First-principles data

Crystal & Symmetry & System & Theory & Remark & Result \\
\hline
(101) surface of α-cristobalite SiO$_2$ with a single-silanol density of 4.9 nm⁻² & - & C atom (in C5H14OSbSiTe; bonded to 3 H and C) of the adsorbed product of the step O-Sb(OEt)2* + Te(SiMe3)2 → O-Sb(OEt)(Te(SiMe3))* + SiMe3(OEt) (earlier: Sb(OEt)3 binds at O-H and loses OEt as EtOH), adsorbed at an areal density of 0.61/nm² & r2SCAN ΔSCF on r2SCAN+rVV10 geometries & not checked against measurements; the product may have lower forms & initial-state part of the C 1s shift (relative to C bonded to 3 H and C in gaseous Sb(OEt)3) 0.54 eV \\
rutile GeO2 & P42/mnm & interstitial Cu & DD-RSH-CAM & a lower state may be missing; less sure for a partly filled d or f shell; the host's gap may be too wide; this method missed its lab check & E(+3/+2) - E$_{VBM}$ 0.66 eV; E$_{CBM}$ - E(+3/+2) 4.54 eV; E(+2/+1) - E$_{VBM}$ 4.51 eV; E$_{CBM}$ - E(+2/+1) 0.69 eV \\
isolated Ge adatom on the bare MgO(100) surface & - & - & rev-vdW-DF2 & the same calculation in r2SCAN+rVV10 missed its lab check on barriers; assumes that the spin changes freely along the path & adatom migration barrier for hopping in the most favorable direction 0.598 eV \\
N$_2$H$_4$ adsorbed on Ru(0001) precovered with 2,3-dimethylbutadiene at 1.3 molecules per nm² & - & 1.59 nm² cell, dmbd: 2,3-dimethylbutadiene & r2SCAN+rVV10//rev-vdW-DF2 & the same calculation in rev-vdW-DF2 missed its lab check on clean surfaces & E$_{ad}$ (negative = bound) -1.62 eV \\
the reaction WF6* + H* → WF5* + HF* on W(110) & - & - & harmonic transition-state theory on r2SCAN+rVV10//rev-vdW-DF2 & the same calculation in rev-vdW-DF2 missed its lab check on barriers; only an estimate, as no saddle converged; further bonds break past the saddle & log10 of the reverse rate constant in s⁻¹ at 300 °C, per site at unit coverages 2.8 \\
MgZnO$_2$ (Pmc2₁) with 6.25% Sb substitution for Mg (1.3×10²¹ cm⁻³) & - & ordered alloy, periodic neutral dopants, undoped r2SCAN lattice, site symmetry m, no SOC & DFT-r2SCAN & not checked against measurements; another form is close in energy, and other methods may prefer it; the Fermi level is uncertain & E$_F$ relative to the CB edge 0.702 eV \\
amorphous In-Zn-O with In:Zn = 1:1 & - & In atom (neighbours O at 2.11, 2.12, 2.15 and 2.15 Å; H at 1.88 Å; nearest metal In at 3.19 Å; 1.88 Å from the defect) at interstitial H (charge -1; as H on metal; nearest metals In at 1.9 Å, In at 2.0 Å, In at 2.6 Å, In at 3.2 Å and In at 3.5 Å) & DFT-r2SCAN & such values missed their lab check, which had only other elements; a learned potential made the glass; usually not the lowest form at this charge & ¹¹⁵In quadrupolar coupling constant C_Q 185 MHz; EFG asymmetry parameter η 0.13 \\
a-BN (sp²) & - & reaction B-N + HCl → B-Cl + H-N of one molecule with one B-N bond, breaking one 1.45 Å bond, chosen for its low saddle-point energy, between an attacked B with 3 N ligands and a leaving N linking 3 B at 112° and 115° to the bond & r2SCAN+rVV10 & this method missed its lab check on reaction energies; the glass is a bond-switching model; the molecule falls apart with next to no barrier; the attacked bond doesn't fully break & ΔE$_{rxn}$ (vs. free molecule + empty glass, negative = favourable) -1.03 eV \\